Task: estimate the DFT (LDA) result for the (100) surface of Sr2Cu2Zn [Immm] (4.2 Å film) (remark: doubtful).
Answer: work function φ 2.73 eV

Task: estimate the DFT-HSE06 result for Mg2Cd4Hg2AsTe7 [P1] (middle pair) (remark: doubtful: it includes the strain energy of another functional's geometry).
Answer: E(pair) − E(isolated defects) -0.093 eV

Q: What does CAM-B3LYP give for BaO₈Sr₅Ti [Immm] (far pair)?
A: The computed largest energy gap near the Fermi level is 7.212 eV and the computed ε(lowest unoccupied) − ε(highest occupied) is 7.212 eV.

Q: What does r2SCAN+SOC give for Cd₄S₃SnTe₂ [Cm]?
A: The mean density of states in a window of roughly ±0.4 eV centred on EF is 0.144 states/eV per atom.